| compound | space group | method | ion-clamped dielectric constant (r²SCAN) |
|---|---|---|---|
| Sb(BO3)(TeO3) | P3 | DFT-r2SCAN | 3.85 |